Calculated properties

| Formula | Case | Functional | Remark | Result |
|---|---|---|---|---|
| atomic sulfur occupying a subsurface interstice of aluminum/scandium-terminated Al3Sc(111) | S coverage of 1.1 atoms/nm², most favorable site 2.15 to 4.3 Å beneath the surface | rev-vdW-DF2 | metastable, as a structure with a displaced host atom lies over 1 eV lower | height of the sulfur atom over the uppermost atoms of the pristine surface -3.52 angstrom; distance from the sulfur atom to its nearest aluminum neighbor 2.32 angstrom; distance from the sulfur atom to its nearest scandium neighbor 2.46 angstrom; Bader charge of the sulfur atom -2.03 e |
| transition state for diffusion of S into the Al-terminated θ-CuAl2(001) surface | 1.4 S atoms/nm², between its most stable site on the surface and that 2.15 to 5 Å deep | rev-vdW-DF2 | - | height of the sulfur atom over the uppermost atoms of the pristine surface -2.73 angstrom; distance from the sulfur atom to its nearest aluminum neighbor 2.35 angstrom; distance from the sulfur atom to its nearest copper neighbor 2.55 angstrom; Bader charge of the sulfur atom -1.72 e |